{"formula": "wurtzite Ga0.75Sc0.25N alloyed with Gd at 2.08% of the cation sites", "case": "0 GPa, Ga35Sc12GdN48 quasirandom supercell, single configuration", "xc": "r²SCAN", "remark": "not checked against measurements", "electromechanical coupling kt² [%]": 7.0}
{"formula": "gas-phase reaction Zr(NH2)(NMe2)3 → Zr(NH2)(NMe2)2 + NMe2", "xc": "a collision-limit estimate on ωB97M(2)//PBE0-D3(BJ)", "remark": "not checked against measurements", "log10 of an upper bound on the high-pressure rate constant in s⁻¹ (200 °C)": -21.4, "log10 of an upper bound on the high-pressure rate constant in s⁻¹ (300 °C)": -14.3, "log10 of an upper bound on the high-pressure rate constant in s⁻¹ (400 °C)": -9.4}
{"formula": "gas-phase reaction Mo(NMe2)4 → MoH(NMe2)3 + MeN=CH2", "xc": "ωB97M-V//PBE0-D3(BJ)", "remark": "not checked against measurements; a ground state's spin is unsure", "reaction enthalpy at 298 K [kJ/mol]": 176.1, "Gibbs energy of reaction at 298 K and 1 bar [kJ/mol]": 112, "Gibbs energy of reaction at 500 K and 1 bar [kJ/mol]": 67, "Gibbs energy of reaction at 700 K and 1 bar [kJ/mol]": 23}
{"formula": "diamond cubic silicon", "case": "substitutional hafnium atom", "xc": "r2SCAN with HSE06 band edges", "remark": "a charge may not be stable", "highest stable charge [e]": 2}